| formula | symmetry | system | method | remark | result |
|---|---|---|---|---|---|
| Sr2Cu3O5 | Cmmm | -1.6% uniaxial strain along [100] | PBEsol+DMFT | - | largest persistent d-electron local moment in the paramagnet 0.323 μ_B; instantaneous d-shell moment (maximum over sites) 0.903 μ_B; mass enhancement m*/m 2.950 |
| rhombohedral TaHfVS6 | R3, No. 146 | - | PBEsol+DMFT | - | largest persistent d-electron local moment in the paramagnet 1.707 μ_B; instantaneous d-shell moment (maximum over sites) 2.254 μ_B; mass enhancement m*/m 2.952 |
| cubic CuCoIrW | F-43m, No. 216 | - | PBEsol+DMFT | - | largest persistent d-electron local moment in the paramagnet 0.681 μ_B; instantaneous d-shell moment (maximum over sites) 1.545 μ_B; mass enhancement m*/m 1.808 |
| orthorhombic Ru2La2MgLiSi4 | C222, No. 21 | +3% equibiaxial strain in (001) | PBEsol+DMFT | - | largest persistent d-electron local moment in the paramagnet 0.188 μ_B; instantaneous d-shell moment (maximum over sites) 1.487 μ_B; mass enhancement m*/m 1.111 |
| tetragonal FeMnSr3O7 | I4mm, No. 107 | - | PBEsol+DMFT | - | largest persistent d-electron local moment in the paramagnet 3.517 μ_B; instantaneous d-shell moment (maximum over sites) 3.708 μ_B |
| beta′-RuTa | - | +0.5% equibiaxial strain in (100) | PBEsol+DMFT | - | largest persistent d-electron local moment in the paramagnet 0.092 μ_B; instantaneous d-shell moment (maximum over sites) 1.502 μ_B; mass enhancement m*/m 1.074 |
| monoclinic VHfS4 | C2/m, No. 12 | at the lattice parameters of HfSnS4 | PBEsol+DMFT | - | largest persistent d-electron local moment in the paramagnet 1.109 μ_B; instantaneous d-shell moment (maximum over sites) 1.916 μ_B; mass enhancement m*/m 2.091 |
| Co5Fe3 | Pmmm | - | PBEsol+DMFT | - | largest persistent d-electron local moment in the paramagnet 2.262 μ_B; instantaneous d-shell moment (maximum over sites) 2.588 μ_B |
| tetragonal AlCu2Ti | P4/mmm, No. 123 | P4/mmm-type order, 33% pairs of dissimilar atoms | PBEsol+DMFT | - | largest persistent d-electron local moment in the paramagnet 0.475 μ_B; instantaneous d-shell moment (maximum over sites) 1.696 μ_B; mass enhancement m*/m 1.444 |
| cubic Fe7Mn | Im-3m, No. 229 | - | PBEsol+DMFT | - | largest persistent d-electron local moment in the paramagnet 2.115 μ_B; instantaneous d-shell moment (maximum over sites) 2.783 μ_B |
| CrB-type niobium monoboride | - | +2% equibiaxial strain in (010) | PBEsol+DMFT | - | largest persistent d-electron local moment in the paramagnet 0.000 μ_B; instantaneous d-shell moment (maximum over sites) 1.684 μ_B; mass enhancement m*/m 1.073 |
| orthorhombic Ga2Ru | Fddd, No. 70 | at the lattice parameters of FeGa2 | PBEsol+DMFT | - | largest persistent d-electron local moment in the paramagnet 0.000 μ_B; instantaneous d-shell moment (maximum over sites) 1.428 μ_B |
| Hf3Zr3CoSb2 | P-62m | - | PBEsol+DMFT | - | largest persistent d-electron local moment in the paramagnet 0.122 μ_B; instantaneous d-shell moment (maximum over sites) 1.444 μ_B; mass enhancement m*/m 1.049 |
| monoclinic CoFe4Se8 | C2/m, No. 12 | - | PBEsol+DMFT | - | largest persistent d-electron local moment in the paramagnet 1.597 μ_B; instantaneous d-shell moment (maximum over sites) 2.291 μ_B; mass enhancement m*/m 2.707 |
| trigonal NbHfCSb | P-3m1, No. 164 | - | PBEsol+DMFT | - | largest persistent d-electron local moment in the paramagnet 0.071 μ_B; instantaneous d-shell moment (maximum over sites) 1.702 μ_B; mass enhancement m*/m 1.039 |
| hexagonal Co3Mn | P63/mmc, No. 194 | at the lattice parameters of WCo3 | PBEsol+DMFT | - | largest persistent d-electron local moment in the paramagnet 2.429 μ_B; instantaneous d-shell moment (maximum over sites) 3.016 μ_B |
| tetragonal In2MoNaF6 | I4/mmm, No. 139 | - | PBEsol+DMFT | - | largest persistent d-electron local moment in the paramagnet 2.861 μ_B; instantaneous d-shell moment (maximum over sites) 2.956 μ_B |
| rhombohedral Al2Ga2Co3 | R-3m, No. 166 | - | PBEsol+DMFT | - | largest persistent d-electron local moment in the paramagnet 0.214 μ_B; instantaneous d-shell moment (maximum over sites) 1.339 μ_B; mass enhancement m*/m 1.395 |
| tetragonal BiMnLi | P4/nmm, No. 129 | - | PBEsol+DMFT | not the ground state | largest persistent d-electron local moment in the paramagnet 3.879 μ_B; instantaneous d-shell moment (maximum over sites) 3.964 μ_B |
| MnRu4Pb3 | I4/mmm | - | PBEsol+DMFT | - | largest persistent d-electron local moment in the paramagnet 3.868 μ_B; instantaneous d-shell moment (maximum over sites) 3.988 μ_B |
| monoclinic Co8Pt3Fe | P2/m, No. 10 | - | PBEsol+DMFT | - | largest persistent d-electron local moment in the paramagnet 2.254 μ_B; instantaneous d-shell moment (maximum over sites) 2.619 μ_B |
| tetragonal Pd2PtFeMn2 | P4mm, No. 99 | at the lattice parameters of Mn2FePtNi2 | PBEsol+DMFT | - | largest persistent d-electron local moment in the paramagnet 3.628 μ_B; instantaneous d-shell moment (maximum over sites) 3.762 μ_B |
| tetragonal Fe2CuInS4 | I-42m, No. 121 | - | PBEsol+DMFT | - | largest persistent d-electron local moment in the paramagnet 2.879 μ_B; instantaneous d-shell moment (maximum over sites) 3.026 μ_B |
| tetragonal Sn2Mn2Lu | I4/mmm, No. 139 | -1.5% equibiaxial strain in (100) | PBEsol+DMFT | not the ground state | largest persistent d-electron local moment in the paramagnet 3.070 μ_B; instantaneous d-shell moment (maximum over sites) 3.325 μ_B |